Simulation summary

With r2SCAN, we obtain for an amorphous Al₀.₈Ga₀.₂O₁.₅ gate dielectric on 4H-SiC (remark: a learned potential made the glass) an insulator density of 3.29 g/cm³ and an insulator's optical permittivity of 2.74.
With r2SCAN, we obtain for an amorphous Al₀.₉Nb₀.₁O₁.₆ gate dielectric on 4H-SiC (remark: a learned potential made the glass) an insulator density of 3.09 g/cm³ and an insulator's optical permittivity of 2.83.
Calculations on an amorphous Y₂O₃ gate dielectric on GaN with r2SCAN (remark: a learned potential made the glass) yield an insulator density of 5.00 g/cm³ and an insulator's optical permittivity of 3.81.
With r2SCAN, we obtain for an amorphous Zr₀.₈Ca₀.₂O₁.₈ gate dielectric on GaN (remark: a learned potential made the glass) an insulator density of 4.75 g/cm³ and an insulator's optical permittivity of 4.11.
Calculations on an amorphous Y₂Zr₂O₇ gate dielectric on 4H-SiC with r2SCAN (remark: a learned potential made the glass) yield an insulator density of 5.11 g/cm³ and an insulator's optical permittivity of 4.06.
Calculations on an amorphous Al₀.₆Si₀.₄O₁.₀₃N₀.₄₄ gate dielectric on 4H-SiC with r2SCAN (remark: a learned potential made the glass) yield an insulator density of 2.58 g/cm³ and an insulator's optical permittivity of 2.73.
With r2SCAN, we obtain for an amorphous Ca₀.₈Al₀.₂O₁.₁ gate dielectric on GaN (remark: a learned potential made the glass) an insulator density of 2.81 g/cm³ and an insulator's optical permittivity of 3.05.
Calculations on amorphous Al0.6Zn0.4O0.95N0.24 on GaN with r2SCAN (remark: a learned potential made the glass) yield an insulator density of 3.55 g/cm³ and an insulator's optical permittivity of 3.20.